Q: What does PET-OMat-S (machine-learned potential) give for BaSrNi2Zn2Si2Ge2 [#21] ((1+1) SL)?
A: The elastic-constant Debye temperature TD is 307.9 K.

Task: estimate the LDA result for rocksaline MgMoN2.
Answer: computed band-gap energy 0.75 eV

Task: estimate the PBEsol+D3 result for AgCuAuInBi2 [#25] ((1+1) SL).
Answer: enthalpy of formation 0.06 eV per atom

Q: What does r2SCAN give for CuNiZn2Ge [#13] ((2+2) SL)?
A: The average volume per atom is 13.9 Å³ per atom.

Q: What does PBEsol give for IrGaSi [#10] ((1+1) SL)?
A: The electronic density of states near the Fermi level (within about 0.4 eV) is 0.304 states/eV per atom.

Task: estimate the WC result for PdPbSe [#29].
Answer: electronic density of states near the Fermi level (within about 0.4 eV) 0.346 states/eV per atom

Task: estimate the WC result for Sr4RhAu [#123] ((1+1) SL) (remark: doubtful: it includes the strain energy of another functional's geometry).
Answer: enthalpy of formation -0.34 eV per atom

Q: What does PBEsol give for Ag2AlGaO4 [#164] ((3+3) SL)?
A: The me* is 0.56 m₀.